DFT results

CdPbO3 in #148 was studied in r2SCAN meta-GGA (remark: doubtful: the gap is so narrow that the bands may be inverted), where its electron effective mass m* equals 0.12 mₑ.